Calculated properties

bare Ru(0001), bis(N,N'-diisopropylacetamidinato)cobalt adsorbed, 1.57 nm² cell; transition-state theory on rev-vdW-DF2//r2SCAN+rVV10 (remark: this method missed its lab check on desorption; the adsorbed molecule has a nearly broken bond); Arrhenius E$_{des}$ for intact molecular desorption at 250 °C 4.10 eV; log10[k$_{des}$,mol (s⁻¹)] at 150 °C -22.7; log10[k$_{des}$,mol (s⁻¹)] at 250 °C -13.3; log10[k$_{des}$,mol (s⁻¹)] at 350 °C -7.0; log10[k$_{des}$,mol (s⁻¹)] at 450 °C -2.5
methylated amorphous SiO$_2$ as a model for SiOCH, with 2.8 Si–CH$_3$ nm⁻² and 1.4 OH nm⁻², reaction O-[C3H9Si]* + Al(iBu)3 → O-Al(iBu)2* + [C3H9Si]iBu (Al(iBu)3 = triisobutylaluminium) at a full inhibitor layer of (dimethylamino)trimethylsilane (bound by SiMe3(NMe2) + H* → SiC3H9* + C2H7N; 0.7 per nm²), 1.45 nm² surface unit cell; r2SCAN+rVV10 (remark: one patch of a glass that a learned potential made; the slab may have a lower form); d$_{TS}$(Si–C), reacting atoms 2.56 Å; d$_{TS}$(Al–O), reacting atoms 1.93 Å; d$_{TS}$(Si–O), reacting atoms 1.94 Å; d$_{TS}$(Al–C), reacting atoms 2.07 Å
clean Mo(110) surface, reaction C8H10N* + H2 → PhNMe2 + H* at a full inhibitor layer of N,N-dimethylaniline (bound by PhNMe2 → C8H10N* + ½ H2; 2.0 per nm²), 1.54 nm² slab cell, gas phase at 10 Pa; transition-state theory on r2SCAN+rVV10 (remark: this method missed its lab check on layers' densities and losses; the loss may only thin the layer); log₁₀ of the net reaction rate per surface site (s⁻¹) at 150 °C, side reactions ignored -26.3; log₁₀ of the net reaction rate per surface site (s⁻¹) at 250 °C, side reactions ignored -17.3; log₁₀ of the net reaction rate per surface site (s⁻¹) at 350 °C, side reactions ignored -11.4; log₁₀ of the net reaction rate per surface site (s⁻¹) at 450 °C, side reactions ignored -7.8
clean Cu(100) surface, bis(ethylcyclopentadienyl)ruthenium adsorbed on a full inhibitor layer of butanethiol (bound by BuSH → C4H9S* + ½ H2; 5.9 per nm²), 1.01 nm² slab cell, gas phase at 10 Pa; transition-state theory on optB88-vdW//r2SCAN+rVV10 (remark: not checked against measurements; crowded by its periodic images; with estimated vibrations); log10 of the equilibrium fractional coverage by the intact molecule at 250 °C, ignoring reactions -6.1